{"compound": "monoclinic HfO2", "space_group": "No. 14", "system": "N-Ba pair (N(O)–Ba(Hf))", "method": "r2SCAN", "remark": "Ba_Hf–N_O(+4) may not be converged; the host may rearrange around Ba_Hf–N_O(+4); the host may rearrange around Ba_Hf(0)", "binding energy Eb (positive = bound) for (Ba(Hf)-N(O))^{••••} formed from Ba(Hf)^{×} + N(O)^{••••} [eV]": 2.35}
{"compound": "monoclinic ZrO2", "space_group": "No. 14", "system": "Sr-Ca pair (Sr(Zr)–Ca(Zr))", "method": "PBE0", "binding energy Eb (positive = bound) for (Ca(Zr)-Sr(Zr))′′′′ formed from Ca(Zr)′′ + Sr(Zr)′′ [eV]": -0.61}
{"compound": "HfZrO4", "space_group": "Pc", "system": "Ga on Hf's site next to Si on Hf's site, an ordered alloy", "method": "PBE0", "remark": "the host may rearrange around Ga_Hf–Si_Hf(+2); the host may rearrange around Ga_Hf(+1)", "binding energy Eb (positive = bound) for (Ga(Hf)-Si(Hf))^{••} formed from Ga(Hf)^{•} + Si(Hf)^{•} [eV]": 0.43}
{"compound": "quartz (SiO2)", "space_group": "No. 154", "system": "Li-B pair (Li(i)–B(Si))", "method": "HSE06", "binding energy Eb (positive = bound) for p-type limit, EF = Ev [eV]": -0.01, "binding energy Eb (positive = bound) for EF = Ev + Eg/2 [eV]": 1.46, "binding energy Eb (positive = bound) for neutral pair from neutral constituents [eV]": 7.00}
{"compound": "beta-Ga2O3", "space_group": "C2/m", "system": "Be on Ga's site next to a vacancy of O", "method": "r2SCAN", "binding energy Eb (positive = bound) for (Be(Ga)-V(O))^{•} formed from Be(Ga)′ + V(O)^{••} [eV]": 1.88, "binding energy Eb (positive = bound) for (Be(Ga)-V(O))′ formed from Be(Ga)′ + V(O)^{×} [eV]": 0.19}